Calculated properties

ωB97X-D3(BJ) gives the reactant complex (RC) for NbCl<sub>5</sub> + CH<sub>3</sub>C(O)OH → Nb(CH<sub>3</sub>C(O)O)Cl<sub>4</sub> + HCl (protolysis, gas phase) (singlet) a scissile Nb–Cl bond distance of 2.40 angstrom, a Nb-Cl Mayer bond order (bond broken by the reaction) of 0.91, a scissile H–O bond distance of 0.99 angstrom, a H-O Mayer bond order (bond broken by the reaction) of 0.87, a niobium–oxygen distance for the bond that the reaction forms of 2.20 angstrom and a Nb-O MBO (bond formed on reaction) of 0.35.